DFT results

When a neutral Ta monovacancy (VTa) (13-fold site) in Ta5Sb4 (space group I4/m, no. 87) (27-atom cell) is calculated with HSEsol, the density of electronic states g(E) within roughly 0.4 eV on either side of the Fermi level is 0.369 states/eV per atom.

When a free-standing 2D crystal of ZrOTe (space group P4/nmm, no. 129) (2 layers) is calculated with mTASK, the theoretical Eg (direct) is 1.566 eV.

We ran HSEsol on a Fe2GdB2(101) slab (space group I4/mmm, no. 139) (10.0 Å film) and found that its magnetization M is 2.17 μB/atom.

When NiAuBi3 (space group P21/m) is calculated with r²SCAN, the density of electronic states g(E) within roughly 0.4 eV on either side of the Fermi level is 0.418 states/eV per atom, the Hill-averaged shear modulus GH is 15.37 GPa, the Young's modulus E in the Hill approximation is 41.95 GPa, the Poisson's ratio νH in the Hill approximation is 0.364, the aggregate compressional wave velocity VP is 2.479 km/s and the polycrystalline transverse sound velocity is 1.145 km/s.

When Al2LiSc2 (space group P4/mbm, no. 127) is calculated with r²SCAN+rVV10, the density of electronic states g(E) within roughly 0.4 eV on either side of the Fermi level is 0.695 states/eV per atom.

We ran HISS on USbAsO6 (space group Cm, no. 8) and found that its theoretical Eg (direct) is 3.599 eV.

When a free-standing 2D crystal of Al2Si2P3Br3 (space group P31m, no. 157) (3 layers) is calculated with sX-LDA, the theoretical energy gap is 2.57 eV.

We ran SCAN+rVV10 on Br substituting for Te (BrTe) in kotulskite (palladium monotelluride) (1 in 16) and found that its density of electronic states g(E) within roughly 0.4 eV on either side of the Fermi level is 0.512 states/eV per atom.